DFT results

orthorhombic PbOs₂O₂Cl₆ (Immm), 189Os nuclear gamma resonance (NGR) spectrum
functional: r²SCAN+rVV10
isomer shift against a source of ¹⁸⁹Ir (Os): 0.92 mm/s

hexagonal CrPdP (P-62m)
functional: r2SCAN
states at the Fermi level per eV per atom of its element (Cr 3d): 0.24
states at the Fermi level per eV per atom of its element (Pd 4d): 0.13
states at the Fermi level per eV per atom of its element (P 3p): 0.16

orthorhombic Tl₂TeOF₄ (Cmcm)
functional: r²SCAN+rVV10
field gradient Vzz (F): 9.91 ×10²¹ V/m²
field gradient's asymmetry (F): 0.34

monoclinic Y₄Sc₃S₈ (C2/m)
functional: r2SCAN
absorption of a small sphere in water (400 to 700 nm): 26 μm²/μm³
absorption of a small sphere in water (700 to 1350 nm): 22 μm²/μm³

Ni2PdSi4 (R-3m)
functional: r2SCAN
unscreened plasma energy of free electrons: 6.09 eV
least unscreened plasma energy over polarisations: 3.11 eV
lowest plasmon: 19.33 eV
sunlight absorbed by an opaque piece: 42 %
daylight through a 10 nm film: 29 %
width of hyperbolic range: 0.15 eV

orthorhombic Y₃GaSe₂ (Immm)
functional: r2SCAN
remark: metallic, and in good metals electrons carry most of the heat
bulk over shear modulus: 1.56
longitudinal sound speed: 4.91 km/s
transverse sound speed: 2.89 km/s
mean sound speed: 3.20 km/s
Debye temperature: 327 K
minimum lattice thermal conductivity: 0.70 W/(m K)

hexagonal Sc₃AuAl₃Sn₂ (P-62m)
functional: r2SCAN
mean interband ε2 from 800 to 2500 nm: 25

tetragonal AgAuIn (P4/nmm)
functional: r2SCAN
states at Fermi level with spin-orbit coupling: 0.35 per eV per atom

Y7Te2 (Pnma)
functional: r²SCAN+rVV10
electrons per atom (filled shells, Y 4d): 2.1
band centre from the Fermi level (filled shells, Y 4d): -1.25 eV
electrons per atom (filled shells, Te 5s): 1.6
band centre from the Fermi level (filled shells, Te 5s): -12.40 eV
electrons per atom (filled shells, Te 5p): 4.5
band centre from the Fermi level (filled shells, Te 5p): -4.16 eV

tetragonal LaMn₄Al₈ (I4/mmm)
functional: r2SCAN
elastic constant (C11): 223 GPa
elastic constant (C12): 22.6 GPa
elastic constant (C13): 32.5 GPa
elastic constant (C33): 178 GPa
elastic constant (C44): 69.3 GPa
elastic constant (C66): 56.4 GPa

rhombohedral Y₂SnSe (R-3m)
functional: r²SCAN+rVV10
interband ε2 (0.5 eV): 20
interband ε2 (0.75 eV): 14
interband ε2 (1 eV): 14
interband ε2 (1.25 eV): 14
interband ε2 (1.5 eV): 11
interband ε2 (2 eV): 13

rhombohedral KNa₂NpF₆ (R3)
functional: HSE06
calculated band gap: 3.11 eV

cubic Ho₄Ir₇Ge₆ (Im-3m)
functional: r2SCAN
interband ε2 (3 eV): 18
interband ε2 (5 eV): 11

Ta6PtGa (Pm-3)
functional: r2SCAN
nearest neighbours (Ta–Ta): 2.56 Å
nearest neighbours (Ta–Pt): 2.88 Å
nearest neighbours (Ta–Ga): 2.89 Å

hexagonal CsV₃O₆(SeO₃)₂ (P6₃)
functional: r2SCAN
quadrupole coupling size (V): 8.07 MHz
highest NQR line (V): 1.66 MHz

hexagonal NiPdSi (P-62m)
functional: r2SCAN
elastic constant (C11): 286 GPa
elastic constant (C12): 156 GPa
elastic constant (C13): 181 GPa
elastic constant (C33): 243 GPa
elastic constant (C44): 111 GPa